Simulation summary

Calculations on gaseous Si(CH2SiMe3)Cl3 (name: trichloro(trimethylsilylmethyl)silane) with ωB97X-D3(BJ) yield a Hirshfeld charge on the central Si atom of 0.36 e, a Hirshfeld charge on the trimethylsilylmethyl ligand of -0.03 e and a Hirshfeld charge on each Cl atom of -0.11 e.
With rev-vdW-DF2, we obtain for the transfer of one I atom from SiI₂N(C(CH₃)(NCH(CH₃)₂))(CH(CH₃)₂)* to the Si-terminated NiSi₂(111) surface, leaving SiIN(C(CH₃)(NCH(CH₃)₂))(CH(CH₃)₂)* (remark: this method missed its lab check) an activation barrier from the adsorbed reactant of 0.31 eV.
With RPBE-D3//r2SCAN+rVV10, we obtain for acetylacetone (enol) adsorbed on Ge(100)-(2×1), with one OH and one H on each dimer, and every OH on the same side of the row (coverage 0.78 per nm², intact) (remark: not checked against measurements) an adsorption energy (negative if bound) of -0.62 eV.
With DLPNO-CCSD(T)/CBS//B3LYP-D4 plus ωB97M-V/SMD solvation, we obtain for the aqueous reaction Si(OH)₃-CH₃ + H2O (Si–C cleavage, low-k organosilicate cluster model) (competing direct path, no adduct formed, not the lowest path found, 3 extra explicit waters, pure water) (remark: this method missed its lab check) a Gibbs energy barrier at 25 °C (largest rise from the reactants or any minimum reached first) of 221.3 kJ/mol.
Calculations on an O atom (bonded to H and C, and to Ru of the surface) of intact adsorbed MeOH on bare (110) face of RuAl (coverage 1.00 × 10¹⁴ cm⁻²) with PBEsol ΔSCF on r2SCAN+rVV10 geometries (remark: not checked against measurements) yield a core-level O 1s binding-energy shift (relative to O bonded to H and C in gaseous MeOH, after adding the adsorbate-free surface's work function) of -1.00 eV.
Calculations on the Si–N complex (Si_{Al}–N_{O}) in α-aluminum oxide (R-3c) (charge 0, C1 symmetry, atom: the defect's Si, with 1 N and 5 O as neighbours) with r²SCAN yield an on-site force constant (stiffest axis, with all other atoms held) of 33.9 eV/Å², an on-site force constant (middle axis, with all other atoms held) of 24.4 eV/Å² and an on-site force constant (softest axis, with all other atoms held) of 21.3 eV/Å².
Calculations on the NH₃-aided attack of water that breaks the Ge–Ge bond of the Ge cluster model Ge(GeH₃)(OH)₂-GeH₃ in the aqueous phase (with 3 extra explicit water molecules and 1 M etchant, via an associative route) with PBE0-D3(BJ)/SMD//B3LYP-D4 (remark: this method missed its lab check; the change with temperature is unreliable; ωB97M-V's barriers for Ge and SiGe are far above those from measured etch rates) yield a log10 of the Eyring rate per bond in s⁻¹ (80 °C, 1 mol/L of etchant) of -3.2.
Calculations on an O atom (bonded to 1 In and 3 Zn at 1.92 to 2.12 Å) in amorphous In-Ga-Zn-O (In:Ga:Zn = 5:1:6) (pristine, quenched model 3) with r²SCAN (remark: such values missed their lab check; a learned potential made the glass) yield a quadrupole coupling C_Q of ¹⁷O of -2.50 MHz and a field-gradient asymmetry η of 0.85.